Calculated properties

* KBr2 (space group C2/m): the Bethe-Salpeter equation (on r²SCAN's bands) Bethe-Salpeter binding energy Eb of the first singlet exciton 2.312 eV, energy offset ΔE of the lowest optically bright exciton from the lowest singlet state 1484 meV, energy of the lowest singlet exciton relative to the lowest triplet 596.8 meV
* La2Cu2I (space group P-6m2): PBEsol with the coupling to phonons Sommerfeld coefficient 13.47 mJ/(mol K²)
* PtPoI (space group P4_2/mmc): r²SCAN+rVV10 net magnetic moment μ 0.00 μB per atom
* Ca2Sn2S3I2 (space group P-3m1): rev-vdW-DF2 V/N 28.8 Å3/atom
* GaSiS (space group R-3m): HSE06 E_f -0.48 eV per atom
* ScRu2In (space group Fm-3m): r2SCAN (remark: the magnetic order is undecided) net magnetic moment μ 0.10 μB per atom
* Y3S2 (space group P-3m1): r2SCAN net magnetic moment μ 0.18 μB per atom
* HgPt3Te2 (space group R-3m): r²SCAN+rVV10 net magnetic moment μ 0.00 μB per atom
* LuFeB4 (space group Cmmm): r2SCAN mass density 8.30 g/cm^3, energy relative to competing phases -46 meV atom⁻¹, cohesive energy 6.24 eV per atom, N(EF) 0.20 per eV per atom
* AgCdVO4 (space group Fdd2): TASK excess of the minimum direct energy gap over Eg (DFT, TASK functional) 0.00 eV
* Ca4YO4N (space group I4/mmm): r²SCAN+rVV10 calculated Kane energy parameter of the lowest vertical band-to-band transition 2.49 eV
* CaBr2O4 (space group C2/m): HSE06 calculated energy gap 2.82 eV
* BaB3O5(OH) (space group P2_1): r2SCAN static dielectric constant 7.1
* Rb2W2O7 (rubidium ditungstate) (space group P2_1/c): r²SCAN, of the electrons alone, at long wavelengths real part of the refractive index 1.933, Δn 0.243
* NbSe4 (space group C2/c): r2SCAN mass density 5.21 g/cm^3, energy relative to competing phases 44 meV atom⁻¹, cohesive energy 3.91 eV per atom, N(EF) 0.24 per eV per atom
* Re3SnAs6 (space group R-3m): r²SCAN+rVV10 static dielectric constant 33.7
* PbBi2Nb2O9 (lead bismuth niobate) (space group I4/mmm): r2SCAN minimum energy separation to the next conduction band for states near the CBM 0.00 eV, smallest energy separation to the next band among states near the valence band maximum 0.66 eV
* Tl2Se3Cl2 (space group C2): r²SCAN+rVV10 calculated smallest valence-to-conduction band separation at the same k-point 2.04 eV
* B2AsS (space group P-3m1): r²SCAN+rVV10 (remark: or more) effective hole mass mh* along the direction of largest mass 50 m_0
* α-boron oxide: DD-r²SCANH calculated energy gap 11.06 eV [experiment: band gap = 9.0 eV (α, hexagonal)]
* TlYO (space group P4/nmm): r²SCAN+rVV10 net magnetic moment μ 0.00 μB per atom
* Li3Al2 (space group R-3m): r²SCAN+rVV10, from the Fermi surface ⟨ωp⟩ 5.35 eV
* ZnBe(CN2)2 (space group C222): r2SCAN V/N 11.1 Å3/atom
* LuNi2Ge2 (space group I4/mmm): r2SCAN charge-current spin polarization Pj (majority spin positive) 0.0 %, lowest Drude plasma frequency in any crystal direction 4.53 eV, free-carrier plasma frequency along the direction where it is highest 5.99 eV, resistivity–mean free path product 10.7 10⁻¹⁶ Ω m², ρλ along the best axis 8.6 10⁻¹⁶ Ω m², highest ρλ among the transport axes 12.2 10⁻¹⁶ Ω m²
* ScRhH3 (space group Cmcm): PBEsol calculated energy gap 0.00 eV
* AgC4N3 (silver tricyanomethanide) (space group P2_1/m): r²SCAN, of the electrons alone Δn 0.482, real part of the refractive index 1.832
* ScRhGe2 (space group Pbam): r2SCAN mass density 7.42 g/cm^3, energy relative to competing phases -2 meV atom⁻¹, cohesive energy 5.10 eV per atom, N(EF) 0.34 per eV per atom
* SrZn2Al2 (space group I4/mmm): r²SCAN, for the best-conducting or the mean polarisation (remark: above a zero of ε1 at 1.57 eV that is too damped to count) first plasmon energy Ep (best-conducting or mean polarisation) 12.68 eV
* NaAgSe (space group P4/nmm): r²SCAN+rVV10 V/N 21.2 Å3/atom
* Hf2CuSb3 (space group P-4m2): r2SCAN mass density 10.02 g/cm^3, energy relative to competing phases 53 meV atom⁻¹, cohesive energy 4.44 eV per atom, N(EF) 0.49 per eV per atom
* Be7Al2S10 (space group C2): r2SCAN mass density 2.38 g/cm^3, energy relative to competing phases 32 meV atom⁻¹, cohesive energy 4.53 eV per atom
* Nb3AuB4 (space group Pmmm): r2SCAN mass density 9.46 g/cm^3, energy relative to competing phases 88 meV atom⁻¹, N(EF) 0.45 per eV per atom